According to MACE-MPA-0 (machine-learned potential), BaSrIn4O8 [Pm] has a formation energy of -2.06 eV/atom.

At the HSE12 level, Hg$_{7}$Sn [Fm$\bar{3}$m] (remark: without LO-TO splitting) shows a highest zone-center phonon of 88 cm-1.

At the DFT (LDA) level, Ag$_{2}$HgPbSe$_{2}$Te$_{2}$ [Fmm2] shows a formation energy of -0.07 eV/atom.

According to PET-OMAD-S (machine-learned potential), Zn$_{3}$CdS$_{4}$ [P$\bar{4}$3m] has an energy of mixing from ZnS and CdS in the F-43m structure of 14.13 meV/atom.